formula; space group; functional; density-of-states mass of the electrons [mₑ]; electron mass in the lightest direction [mₑ]; electron mass in the heaviest direction [mₑ]; electrons' distance to the next band at their edge [eV]; density-of-states mass of the holes [mₑ]; hole mass in the lightest direction [mₑ]
Hg2Br2ClF; Cm; r²SCAN+rVV10; 0.47; 0.36; 0.66; 1.59; 3.59; 1.31